Simulation summary

1. Ca$_{2}$CdI$_{6}$ [P-31m, No. 162], isolated sheet, 2-layer stack: rVV10 energy of cleavage 0.25 J/m^2